DFT results

The F_O-N_O associate in wurtzite ZnO was studied in DFT (r2SCAN), where its binding energy for (F_O-N_O)⁺¹ from F_O⁺¹ + N_O⁰ (positive means attraction) equals 0.13 eV and its binding energy for (F_O-N_O)⁰ from F_O⁺¹ + N_O⁻¹ (positive means attraction) equals 0.53 eV.
Within hybrid DFT (HSE06), Ba on Hf's site next to W on Hf's site in monoclinic HfO2 [P21/c] (remark: the host may rearrange around Ba_Hf(0)) is found to have a binding energy for neutral pair from neutral constituents (positive means attraction) of 4.54 eV.
Within hybrid DFT (HSE06), the C_O-F_O associate in β-Ga₂O₃ (remark: the host may rearrange around C_O–F_O(+3); the host may rearrange around C_O(+2)) is found to have a binding energy for (C_O-F_O)⁺³ from C_O⁺² + F_O⁺¹ (positive means attraction) of -0.31 eV.
Within hybrid DFT (HSE06), the N_O-Zr_Si associate in low quartz (SiO₂) is found to have a binding energy for Fermi energy at the valence band edge (positive means attraction) of 1.66 eV, a binding energy for Fermi energy at mid-gap (positive means attraction) of -0.16 eV, a binding energy for Fermi energy at the conduction band edge (positive means attraction) of -0.44 eV and a binding energy for neutral pair from neutral constituents (positive means attraction) of -0.34 eV.
Within DFT (r2SCAN), the N_O-V_O associate in α-Al₂O₃ is found to have a binding energy for (N_O-V_O)⁺⁴ from N_O⁺² + V_O⁺² (positive means attraction) of -0.37 eV, a binding energy for (N_O-V_O)⁺³ from N_O⁺¹ + V_O⁺² (positive means attraction) of -0.11 eV, a binding energy for (N_O-V_O)⁺² from N_O⁰ + V_O⁺² (positive means attraction) of 0.44 eV, a binding energy for (N_O-V_O)⁺¹ from N_O⁻¹ + V_O⁺² (positive means attraction) of 1.50 eV, a binding energy for (N_O-V_O)⁰ from N_O⁻¹ + V_O⁺¹ (positive means attraction) of 0.87 eV and a binding energy for (N_O-V_O)⁻¹ from N_O⁻¹ + V_O⁰ (positive means attraction) of 0.25 eV.
Within hybrid DFT (HSE06), the Ca_Zr-Ti_Zr associate in monoclinic ZrO₂ [P2₁/c, #14] (remark: the host may rearrange around Ca_Zr–Ti_Zr(0); the host may rearrange around Ca_Zr(0)) is found to have a binding energy for neutral pair from neutral constituents (positive means attraction) of 0.51 eV.
Within hybrid DFT (HSE06), the B_C-Hᵢ associate in 4H-SiC is found to have a binding energy for Fermi energy at the valence band edge (positive means attraction) of 0.98 eV, a binding energy for Fermi energy at mid-gap (positive means attraction) of 1.67 eV, a binding energy for Fermi energy at the conduction band edge (positive means attraction) of -0.53 eV and a binding energy for neutral pair from neutral constituents (positive means attraction) of 3.41 eV.
Within hybrid DFT (HSE06), In on Ga's site next to S on As's site in zinc-blende GaAs [F-43m] is found to have a binding energy for Fermi energy at the valence band edge (positive means attraction) of 0.14 eV, a binding energy for Fermi energy at mid-gap (positive means attraction) of 0.14 eV, a binding energy for Fermi energy at the conduction band edge (positive means attraction) of 0.14 eV and a binding energy for neutral pair from neutral constituents (positive means attraction) of 0.14 eV.
Within hybrid DFT (HSE06), Mg on Hf's site next to Sr on Hf's site in HfZrO4 [Pc] (an ordered alloy) (remark: the host may rearrange around Mg_Hf(0)) is found to have a binding energy for (Mg_Hf-Sr_Hf)⁰ from Mg_Hf⁰ + Sr_Hf⁰ (positive means attraction) of 1.35 eV.
The C_N-V_Ga associate in α-GaN was studied in DFT (r2SCAN) (remark: C_N–v_Ga can rearrange into a lower defect), where its binding energy for (C_N-V_Ga)⁻³ from C_N⁻¹ + V_Ga⁻² (positive means attraction) equals -0.28 eV.
W on In's site next to Zr on In's site in bixbyite In2O3 [Ia-3] was studied in DFT (r2SCAN), where its binding energy for (W_In-Zr_In)⁺⁴ from W_In⁺³ + Zr_In⁺¹ (positive means attraction) equals -0.90 eV.
Within hybrid DFT (HSE06), the Sn_Si-Oᵢ associate in diamond cubic Si is found to have a binding energy for Fermi energy at the valence band edge (positive means attraction) of -0.13 eV, a binding energy for Fermi energy at mid-gap (positive means attraction) of -0.13 eV, a binding energy for Fermi energy at the conduction band edge (positive means attraction) of -0.13 eV and a binding energy for neutral pair from neutral constituents (positive means attraction) of -0.13 eV.